Computed values

When γ-Si3N4 (Fd-3m) (at 4 GPa) is calculated with DFT (LDA) (remark: doubtful: it includes the strain energy of another functional's geometry), the enthalpy difference with respect to the I-43d structure is -38.54 meV per atom.